DFT results

ordered Ga0.75Al0.25P in P-43m, cubic, Gd(Ga) defect, ordered alloy / HSE06 / stable dopant charge state q (the only one): 0.00 e
the aqueous equilibrium [Ti(H2O)6]³⁺ + C2H4NO2⁻ ⇌ [Ti(C2H5NO2)(OH)(H2O)4]²⁺ + H2O, ligand, in any protonation state: glycinate / PBE0-D3(BJ)/SMD//B3LYP-D4 with 12 explicit outer waters (remark: the same calculation in ωB97M-V/SMD missed its lab check; the method's mean absolute error on like measurements is 3.3 log units) / log₁₀ K_bind (25 °C): 9.0
Nb in Im-3m, cubic, lithium diffusing interstitially / r2SCAN (remark: not checked against measurements) / transition-state solution energy of Li, highest saddle, vs. elemental bulk Li: 3.36 eV
glassy GeS2, one N2 molecule / rev-vdW-DF2 on r2SCAN+rVV10 geometries (remark: not checked against measurements; a learned potential made the glass; in some cells the top is approximate, as no saddle converged, or one of the path's saddles is unconfirmed, so the barrier may be too low, or the energy may include a settling of the glass) / 5-cell median of the bottleneck energy on the easiest permeation path through the glass, relative to the permeant in vacuum: 0.49 eV / migration barrier from the lowest-energy site to the highest saddle point on the most favorable path through the glass, median across 5 simulation cells: 0.67 eV
α-cristobalite SiO2(101) with 4.9 single silanols per nm², Al atom (in C4H10AlO3; bonded to O and C, and to 2 O of the surface) of the adsorbed product of the step O-AlEt2* + O3 → O-AlEt(OOOEt)* (earlier: AlEt3 monomer binds at O-H and loses Et as C2H6), coverage 0.61 per nm² / r2SCAN+rVV10 (remark: the product may have lower forms) / d_Al-O: 1.78 Å / d_Al-C: 1.94 Å / minimum Al–O bond distance to the substrate: 1.73 Å / length of the longest bond from aluminum to surface oxygen: 1.96 Å / height along the surface normal, measured from the adsorbate-free slab's topmost heavy atom: 0.9 Å
B1 PbS, Na(Pb) defect, each chemical potential set to the energy per atom of the pure element / r2SCAN+rVV10 with HSE06 band edges (remark: not checked against measurements) / formation energy with the Fermi level at midgap: -1.28 eV / lowest-formation-energy charge state at midgap: -1 e
Rh in Fm-3m, cubic, under uniaxial tension along [211], all other stress components relaxed / RPBE (remark: past the first instability in r2SCAN) / tensile stress (true) at 10% extension: 23.9 GPa / tensile stress (true) at 12.5% extension: 25.7 GPa / tensile stress (true) at 15% extension: 25.9 GPa / tensile stress (true) at 17.5% extension: 25.2 GPa
ligand substitution [Fe(CN)2(H2O)4]⁺ + CN⁻ → [Fe(CN)3(H2O)3] + H2O in aqueous solution, ligand, in any protonation state: cyanide / PBE0-D3(BJ)/SMD//B3LYP-D4 with 12 explicit outer waters (remark: the same calculation in ωB97M-V/SMD missed its lab check; the method's mean absolute error on like measurements is 3.3 log units) / log₁₀ K_bind (25 °C): 12.1
α-Al2O3 (0001) (hydroxylated, bridging OH: 15.3 nm⁻²), C atom (in C2H5Ga; bonded to 3 H and C) of the adsorbed product of the step O-H* + O-GaEt2* → (O)2GaEt* + C2H6 (earlier: GaEt3 binds at O-H and loses Et as C2H6), adsorbed at a surface density of 0.73 × 10¹⁴ per cm² / PBEsol ΔSCF on r2SCAN+rVV10 geometries (remark: its lab check passed, but had no case like this; the product may have lower forms) / C 1s BE (vs. E_vac of the adsorbate-free surface, one-point calibration to experiment): 289.46 eV
amorphous In-Ga-Zn-O (In:Ga:Zn = 2:3:1), O atom (bonded to 1 In and 2 Ga at 1.85 to 2.08 Å), quenched sample no. 3, free of defects / r2SCAN (remark: such values missed their lab check; a learned potential made the glass) / ¹⁷O quadrupole coupling C_Q (eQV_zz/h): 4.64 MHz / ηQ: 0.67
interstitial O atom beneath the NiAl(100) surface with Al termination, 1.5 O/nm², most stable site at depth ≤ 2.15 Å / RPBE on rescaled rev-vdW-DF2 geometries (remark: the same calculation in rev-vdW-DF2 missed its lab check on pure metals; the clean slab may be magnetic) / absorption energy (O referenced to gas-phase H2O − H2, negative = exothermic): 1.24 eV
dissociation of adsorbed SiClI3 into adsorbed SiI3 and Cl on Ni/Si-terminated NiSi(010) (b < a < c setting) / harmonic transition-state theory on RPBE//rev-vdW-DF2 (remark: an adsorbate has partly split; it probably has a faster way to split; only an estimate, as no saddle converged; a reactant or product has no intact minimum) / log₁₀(k_−1/s⁻¹), reverse step, per site with θ = 1 for each reacting adsorbate, T = 300 °C: 4.9